HgGe2O5 in C2/c; DFT-r2SCAN; cell volume per atom 11.7 Å3/atom
BeB2ON2 in Cmc21, temperature: 300, grain: 20; DFT-HSE06; lattice thermal conductivity (LTC) along the highest-LTC direction, HSE06-BTE, 300 K 206.76 W m-1 K-1; direction-averaged LTC in the isotopically pure limit at room temperature (phonon BTE at the HSE06 level) 198.97 W m-1 K-1; proportion of heat-carrying phonon scattering due to 4-phonon interactions at room temperature (Peierls-Boltzmann equation, HSE06 hybrid functional) 3.4 %; phonon mean-free-path at a normalised accumulated thermal conductivity of 0.5 at room temperature (Peierls–Boltzmann equation, HSE06) 137.6 nm; 300 K lattice thermal conductivity (LTC) along a from the Peierls–Boltzmann equation using HSE06 138.10 W m-1 K-1; κ_lat along the b axis at room temperature from the phonon Boltzmann equation in HSE06 206.76 W m-1 K-1
zircon-type LuVO4, temperature: 300; DFT-HSE06; lattice thermal conductivity (LTC) along the highest-LTC direction, HSE06-BTE, 300 K 7.22 W m-1 K-1; direction-averaged LTC in the isotopically pure limit at room temperature (phonon BTE at the HSE06 level) 6.40 W m-1 K-1; proportion of heat-carrying phonon scattering due to 4-phonon interactions at room temperature (Peierls-Boltzmann equation, HSE06 hybrid functional) 6.3 %; phonon mean-free-path at a normalised accumulated thermal conductivity of 0.5 at room temperature (Peierls–Boltzmann equation, HSE06) 25.4 nm; 300 K lattice thermal conductivity (LTC) along a from the Peierls–Boltzmann equation using HSE06 5.97 W m-1 K-1; κ_lat along the b axis at room temperature from the phonon Boltzmann equation in HSE06 5.97 W m-1 K-1 [measured: thermal conductivity 7.5 W/(m K) (single crystal, along a, undoped, approximate literature average)]
Cu3CdO4 in Pm-3n; r²SCAN+U; bulk elastic modulus 177 GPa
ScHf2Ir2PtBiSb2 in Imm2; DFT-r2SCAN; cell volume per atom 21.4 Å3/atom
PtGeTe in P2_13; Boltzmann transport at a constant relaxation time (r²SCAN's bands fitted to HSE06's, with spin-orbit coupling); maximum n-type power factor at 600 K (τ = 10 fs) 48.8 μW/(cm K²); doping-optimised n-type power factor along the most favourable axis at 600 K for a 10 fs scattering time 48.8 μW/(cm K²); p-type power factor maximised over carrier concentration at 600 K for a 10 fs scattering time 70.4 μW/(cm K²); p-type PF_max (best axis, 600 K, τ = 10 fs) 70.4 μW/(cm K²); Seebeck coefficient S at 600 K and zero doping 352 μV/K; conductivity effective mass m*c at 600 K for an electron concentration of 10²¹ cm⁻³ 0.74 mₑ
β-WO3 in Pbcn; DFT-HSE06; magnetic moment 0.00 Bohr magnetons per atom
Hf3GeO8 in I-42m; DFT-r2SCAN; density 9.43 g/cm³; energy above the lowest-energy combination of other phases 12 meV/atom; cohesive energy (E_coh) 7.11 eV/atom
MgZn2-type DyRe2; DFT-r2SCAN; r2SCAN resistivity of a square wire of width 8 nm at room temperature 50.7 μΩ cm
Al2GeSe in P-4m2; HSE06 with spin-orbit coupling where it matters, averaged at 300 K, over all directions; average hole effective mass (HSE06) 0.44 mₑ
NaSnBr3 in R3c, (01-12) surface, another cut; r²SCAN+rVV10; surface energy γ 0.25 J/m²
Li2Ti2O3 in R-3m; DFT-r2SCAN; formation energy from the elements -2.35 eV/atom